PBE predicts that tetragonal HgSnSTe (P4/mmm, no. 123) (1.5 GPa) has a density of states within about 0.2 eV of the Fermi energy of 0.384 states/eV per atom.
r2SCAN predicts that a 2D slab of MoReSe4 has a density of states within about 0.2 eV of the Fermi energy of 0.452 states/eV per atom.
PBEsol predicts that tetragonal Gd2AuSn4 (P-4m2, no. 115) (uniaxial strain ε = +1.2% along [100]) has a density of states within about 0.2 eV of the Fermi energy of 0.526 states/eV per atom, a spin polarization near the Fermi level of -20.93 %, a highest spin magnetic moment among all atomic sites of 6.794 μ_B, an energy difference ΔE with respect to the unstrained lattice of 0.574 meV atom⁻¹ and a uniaxial stress σ (positive in tension) of 0.646 GPa.
PBE gives AuCd-type MoIr a density of states within about 0.2 eV of the Fermi energy of 0.674 states/eV per atom and a mean magnitude of the group velocity on the Fermi surface of 5.752 10⁵ m/s.
LDA gives Cu3Au-type TaIr3 a density of states within about 0.2 eV of the Fermi energy of 0.380 states/eV per atom and a mean magnitude of the group velocity on the Fermi surface of 5.946 10⁵ m/s.
WC predicts that a 2D slab of CrTaTe4 has a density of states within about 0.2 eV of the Fermi energy of 0.353 states/eV per atom, a spin polarization near the Fermi level of -32.17 % and a highest spin magnetic moment among all atomic sites of 2.497 μ_B.
vdW-DF2 predicts that MoP (P63/mmc) has a density of states within about 0.2 eV of the Fermi energy of 0.429 states/eV per atom and a mean magnitude of the group velocity on the Fermi surface of 5.947 10⁵ m/s.
PBEsol predicts that tetragonal LaIrIn5 (P4/mmm, no. 123) (biaxially strained by +1.6% in the (001) plane, cell otherwise fixed) has a density of states within about 0.2 eV of the Fermi energy of 0.344 states/eV per atom, an energy difference ΔE with respect to the unstrained lattice of 6.633 meV atom⁻¹ and an average in-plane stress (tensile positive) of 2.762 GPa.
PBEsol gives monoclinic Ru2Rh (C2/c, no. 15) (uniaxial strain ε = +2.4% along [001]) a density of states within about 0.2 eV of the Fermi energy of 0.879 states/eV per atom.
LDA gives Ag5CuSn2 (Pm) (-0.5% uniaxial strain along [001]) a density of states within about 0.2 eV of the Fermi energy of 0.265 states/eV per atom, an energy difference ΔE with respect to the unstrained lattice of 0.117 meV atom⁻¹ and a uniaxial stress σ (positive in tension) of -0.336 GPa.
PBE predicts that Ti4InAlC2 (P-6m2) (+3% biaxial strain in the (0001) plane) has a density of states within about 0.2 eV of the Fermi energy of 0.335 states/eV per atom, an energy difference ΔE with respect to the unstrained lattice of 25.43 meV atom⁻¹ and an average in-plane stress (tensile positive) of 8.883 GPa.
PBE predicts that monoclinic MnMoGe2 (P21, no. 4) (biaxially strained by +2% in the (001) plane, cell otherwise fixed) has a density of states within about 0.2 eV of the Fermi energy of 0.562 states/eV per atom, a spin polarization near the Fermi level of 2.06 %, a highest spin magnetic moment among all atomic sites of 2.809 μ_B, an energy difference ΔE with respect to the unstrained lattice of 11.41 meV atom⁻¹ and an average in-plane stress (tensile positive) of 6.092 GPa.